{"compound": "the reaction H2O* + F* → HF* + OH* on Rh(111) precovered with 11.9 F per nm²", "system": "1.01 nm² cell", "method": "harmonic transition-state theory on optB88-vdW//rev-vdW-DF2", "remark": "the same calculation in rev-vdW-DF2 missed its lab check on clean surfaces' barriers; an adsorbed state may be short-lived; the barrier may be too low, as DFT didn't follow the whole path", "log₁₀(k_−1/s⁻¹), reverse step, per site with θ = 1 for each reacting adsorbate, T = 300 °C": 3.2}